We ran r2SCAN meta-GGA on trigonal FrNO₂ (space group P3₁21) and found that its nearest-neighbour N–O distance is 1.26 angstrom and its nearest-neighbour Fr–O distance is 3.16 angstrom. We ran r2SCAN meta-GGA on tetragonal ScZrZn₂ (space group P4/mmm) and found that its optical reflectivity R at 450 nm is 51 %, its optical reflectivity R at 550 nm is 53 %, its optical reflectivity R at 633 nm is 53 % and its optical reflectivity R at 650 nm is 53 %. We ran r2SCAN+rVV10 on orthorhombic Na₂CaCuBr₅ (space group Cmc2₁) and found that its nearest-neighbour Cu–Br distance is 2.40 angstrom, its nearest-neighbour Ca–Br distance is 2.86 angstrom and its nearest-neighbour Na–Br distance is 2.98 angstrom. We ran HSE06 hybrid DFT on trigonal Na₁₄Mg₂O₉ (space group P-3) and found that its calculated bandgap energy is 3.46 eV.